According to DFT-r2SCAN, orthorhombic B2NbU (#63) has a magnetization M of 0.0 Bohr magnetons per atom.
According to HSE06+D3, triclinic BiF8Ga (#2) has a magnetization M of 0.0 Bohr magnetons per atom.